Simulation summary

PBEsol predicts that palladium monoselenide (space group P4₂/m, No. 84) has a bulk modulus B0 of 111 GPa.